DFT results

Q: What does SevenNet-0 (machine-learned potential) give for a sheet of ZrSnS2Se2 (-0.5% biaxial strain in its plane)?
A: The strain-induced change in total energy is 0.359 meV/atom and the average in-plane stress σ2D (+ tensile, − compressive) is -0.283 N/m.

Q: What does r²SCAN give for SrMgSn2Se4 (space group Cmmm) (+3% biaxial strain in the (100) plane, other dimensions held)?
A: The strain-induced change in total energy is 16.83 meV/atom and the average of the two in-plane principal stresses (tension taken as positive) is 3.239 GPa.

Q: What does HSE give for Al3AuIn3Ge2 (space group P-62m, hexagonal) (-1.2% (10-10) biaxial strain)?
A: The strain-induced change in total energy is 1.486 meV/atom and the average of the two in-plane principal stresses (tension taken as positive) is -0.974 GPa.

Q: What does PET-OMat-S (machine-learned potential) give for ZrPt6Ag (space group P4/mmm) (+2.4% biaxial strain in the (001) plane)?
A: The strain-induced change in total energy is 10.83 meV/atom and the average of the two in-plane principal stresses (tension taken as positive) is 4.044 GPa.

Q: What does EAM (force field) give for Al5CuPtAg (space group P4mm, tetragonal) (under uniaxial strain of -0.75% in the [001] direction) (remark: doubtful: it relaxed to a cell whose proportions differ from the given one's by over 8%)?
A: The strain-induced change in total energy is 0.166 meV/atom and the applied uniaxial stress (σ > 0 for tension) is -0.463 GPa.

Q: What does GFN1-xTB (tight binding) give for AlRu9 (space group P-6m2, hexagonal) (-0.5% (11-20) biaxial strain)?
A: The strain-induced change in total energy is 0.726 meV/atom and the average of the two in-plane principal stresses (tension taken as positive) is -2.085 GPa.

Task: estimate the MACE-MPA-0 (machine-learned potential) result for HfSiO4 (space group I41/amd) (-1% biaxial strain in the (001) plane).
Answer: strain-induced change in total energy 2.792 meV/atom and average of the two in-plane principal stresses (tension taken as positive) -4.176 GPa

Q: What does PET-MAD-S 1.6 (machine-learned potential) give for ordered Mg0.2Cd0.4Hg0.4Te (space group I-4m2, tetragonal) (under uniaxial strain of +1% in the [001] direction)?
A: The strain-induced change in total energy is 0.200 meV/atom and the applied uniaxial stress (σ > 0 for tension) is 0.189 GPa.

Task: estimate the r2SCAN+rVV10 result for AlScYLaO6 (space group R3, rhombohedral) (under uniaxial strain of -0.5% in the [11-20] direction).
Answer: strain-induced change in total energy 0.261 meV/atom and applied uniaxial stress (σ > 0 for tension) -1.162 GPa

Q: What does r²SCAN give for Sc9Al3O2 (space group P-3m1) (-1.2% uniaxial strain along [11-20])?
A: The strain-induced change in total energy is 1.222 meV/atom and the applied uniaxial stress (σ > 0 for tension) is -1.790 GPa.

Q: What does MEAM (force field) give for Ni3Co3FeMn (space group Cccm, orthorhombic) (-2% (001) biaxial strain)?
A: The strain-induced change in total energy is 7.352 meV/atom and the average of the two in-plane principal stresses (tension taken as positive) is -5.376 GPa.

Q: What does DFT-LDA give for rhombohedral perovskite potassium niobate (+2.25% shear, axes [11-20] and [1-100])?
A: The strain-induced change in total energy is 1.737 meV/atom and the shear component of the stress tensor is 2.038 GPa.